At the r2SCAN+rVV10//rev-vdW-DF2 level, solid In2(tmeda)(Me)6 (molecular crystal, space group P21/c, 2 formula units per primitive cell, hypothetical packing copied from the Ga analogue) (remark: the same calculation in rev-vdW-DF2 missed its lab check on differences between like compounds; melting and decomposition are ignored; the real compound may be bridged, and far less volatile; a very soft mode may overstate the entropy and pressure) shows a log10 of the vapor pressure in Pa at 75 °C of 0.7.
According to r2SCAN+rVV10//rev-vdW-DF2, solid C9H18N3O6Sb (SMILES CN(C)C(=O)[O][Sb]([O]C(=O)N(C)C)[O]C(=O)N(C)C) (molecular crystal, space group P21/c, Z = 4 in the primitive cell) (remark: the same calculation in rev-vdW-DF2 missed its lab check on differences between like compounds; melting and decomposition are ignored) has a log10 of the vapor pressure in Pa at 25 °C of -8.1, a log10 of the vapor pressure in Pa at 125 °C of -1.4, a log10 of the vapor pressure in Pa at 175 °C of 0.8, a log10 of the vapor pressure in Pa at 225 °C of 2.6 and a sublimation temperature T_sub at a vapour pressure of 1 mmHg of 485 K.
According to rev-vdW-DF2, solid Mn(hfac)2(C3H6O)2 (C3H6O has SMILES CC(C)=O) (molecular crystal, space group Cc, an ordered model of a disordered crystal) (remark: this method missed its lab check on differences between like compounds; melting and decomposition are ignored; this method overstates metal-organics' vapor pressures, on average over tenfold; a very soft mode may overstate the entropy and pressure; this functional's sublimation energies depend on the pseudopotentials) has a log10 of the vapor pressure in Pa at 25 °C of -4.0, a log10 of the vapor pressure in Pa at 75 °C of -0.3, a log10 of the vapor pressure in Pa at 125 °C of 2.5, a log10 of the vapor pressure in Pa at 175 °C of 4.6 and a sublimation temperature T_sub at a vapour pressure of 1 mmHg of 391 K.
At the r2SCAN+rVV10//rev-vdW-DF2 level, solid Co(C6H12N3S2)3 (C6H12N3S2 has SMILES CN(C)C(=S)N=C([S-])N(C)C) (molecular crystal, space group Pca21, 4 formula units per primitive cell) (remark: the same calculation in rev-vdW-DF2 missed its lab check on differences between like compounds; melting and decomposition are ignored; a very soft mode may overstate the entropy and pressure) shows a log10 of the vapor pressure in Pa at 300 °C of -0.6.
According to r2SCAN-D4//rev-vdW-DF2, solid Ag2(C10H19N2)2 (C10H19N2 has SMILES CC(C)(C)N=C1CCC(C)(C)[N-]1) (molecular crystal, space group P21/c, Z = 2 in the primitive cell) (remark: the same calculation in rev-vdW-DF2 missed its lab check on differences between like compounds; melting and decomposition are ignored; this method overstates metal-organics' vapor pressures, on average over tenfold; a very soft mode may overstate the entropy and pressure) has a log10 of the vapor pressure in Pa at 25 °C of -7.8, a log10 of the vapor pressure in Pa at 200 °C of 1.6, a log10 of the vapor pressure in Pa at 250 °C of 3.1, a log10 of the vapor pressure in Pa at 300 °C of 4.4 and a sublimation temperature T_sub at a vapour pressure of 1 mmHg of 489 K.
At the r2SCAN+rVV10//rev-vdW-DF2 level, solid Zn(1,1,1,5,5,5-hexafluoroacetylacetonate)2 (disordered molecular crystal modeled as ordered, space group C2/c, 4 formula units in the primitive cell) (remark: the same calculation in rev-vdW-DF2 missed its lab check on differences between like compounds; melting and decomposition are ignored) shows a log10 of the vapor pressure in Pa at 75 °C of -1.7 and a log10 of the vapor pressure in Pa at 125 °C of 0.7.
According to rev-vdW-DF2, solid Tl(diglyme)(hfac) (molecular crystal, space group Pnma, 4 formula units per primitive cell) (remark: this method missed its lab check on differences between like compounds; melting and decomposition are ignored; this method overstates metal-organics' vapor pressures, on average over tenfold; a very soft mode may overstate the entropy and pressure; this functional's sublimation energies depend on the pseudopotentials) has a log10 of the vapor pressure in Pa at 25 °C of -3.5, a log10 of the vapor pressure in Pa at 75 °C of -0.5, a log10 of the vapor pressure in Pa at 125 °C of 1.8, a log10 of the vapor pressure in Pa at 175 °C of 3.5 and a sublimation temperature T_sub at a vapour pressure of 1 mmHg of 408 K.
According to r2SCAN-D4//rev-vdW-DF2, solid Cr(tmeda)(BH4)2 (molecular crystal, space group C2/c, Z = 2 in the primitive cell) (remark: the same calculation in rev-vdW-DF2 missed its lab check on differences between like compounds; melting and decomposition are ignored; this method overstates metal-organics' vapor pressures, on average over tenfold) has a log10 of the vapor pressure in Pa at 25 °C of -9.1, a log10 of the vapor pressure in Pa at 250 °C of 1.6, a log10 of the vapor pressure in Pa at 300 °C of 2.8, a log10 of the vapor pressure in Pa at 350 °C of 3.8 and a sublimation temperature T_sub at a vapour pressure of 1 mmHg of 545 K.